Computed values

Within HSE06 on r²SCAN geometries, a Ga atom (bonded to 5 O; 2.61 Å from the defect) at an O vacancy (charge +2; the missing O was bonded to 3 In and 1 Ga; nearest metals In at 2.1 Å, In at 2.2 Å, In at 2.6 Å, Ga at 2.6 Å and In at 3.6 Å) in amorphous In-Ga-O with In:Ga = 3:1 (remark: such values missed their lab check; a learned potential made the glass) is found to have a ⁷¹Ga NMR quadrupolar coupling parameter C_Q of -18.2 MHz.
Y on Hf's site next to interstitial Li in monoclinic HfO2 (P21/c) (charge -1, spin 1/2, about C1 symmetry, nucleus: Hf with 7 O at 2.06 to 2.27 Å and 1 Li at 2.44 Å, with the most spin) was studied in PBEsol on HSE06 geometries (remark: hardly checked against measurements for such a metal; this charge is never the stable one; the orbital term is left out, and may be large; the isotropic part lacks core polarization), where its ¹⁷⁷Hf Fermi contact hyperfine interaction equals 10.6 MHz and its ¹⁷⁷Hf dipolar HFC A_dip (A∥ = A_iso + 2A_dip) equals 7.09 MHz.
an additional C atom in a-Ru₃₇Ta₃₇N₂₆ (in one cell, at the most stable site, with nearby atoms Ru 2.04, Ta 2.15, Ru 2.17, Ta 2.18, Ta 2.20, Ta 2.29 Å away, without zero-point energy) was studied in RPBE on rescaled r²SCAN geometries (remark: not checked against measurements; a learned potential made the glass), where its E_sol per atom at the most stable site, diamond reference equals -0.28 eV.
Within HSE06 on r²SCAN geometries, an O atom (bonded to 1 Ga and 2 Zn; 2.93 Å from the defect) at interstitial H (charge -1; as a hydroxyl; nearest metals Ga at 2.3 Å, Zn at 2.4 Å, Zn at 2.6 Å, Zn at 2.7 Å and Zn at 3.0 Å) in amorphous Ga-Zn-O with Ga:Zn = 1:2 (remark: such values missed their lab check; a learned potential made the glass; metals trap two of the electrons, and in HSE06 such forms are almost never as stable as charge +1; includes a lasting rearrangement of the glass) is found to have a ¹⁷O QCC (C_Q) of -4.34 MHz.
The complex formed by Y substituting for Zr and Y substituting for Zr in zircon-type ZrSiO₄ (charge -1, spin 1/2, about Cs symmetry, nucleus: Zr with 8 O at 2.12 to 2.30 Å, 4.1 Å from the atom with the most spin) was studied in DD-PBE0 on HSE06 geometries, where its ⁹¹Zr quadrupole coupling constant CQ equals -23.0 MHz and its Voronoi atomic spin population ρ equals 0.000 electrons.
N on O's site in anatase TiO2 (I41/amd) (net spin 1 μB at charge +2 and 0 μB at charge +1, in a metastable form at charge +2) was studied in HISS (remark: one charge is never the lowest (negative U); the host also self-traps holes; such values missed their lab check), where its vertical photoluminescence energy for hole capture at charge +1 equals 1.58 eV and its vertical hole photoionization energy of the defect in charge state +2 equals 4.44 eV.
Within r2SCAN, interstitial Co in amorphous La₂Hf₂O₇ (charge +3, mean over cells' lowest sites) (remark: this method missed its lab check; a learned potential made the glass) is found to have a nearest-neighbor distance of Co of 1.79 Å.
Within ωB97M-V//r²SCAN+rVV10, SiBr₄ adsorbed at the bare (1̄11) face of monoclinic ZrO₂ (coverage 0.75 per nm², intact) (remark: not checked against measurements; at best metastable, as a reacted form is lower in r2SCAN+rVV10) is found to have a ΔE_ads (negative means binding) of -0.99 eV.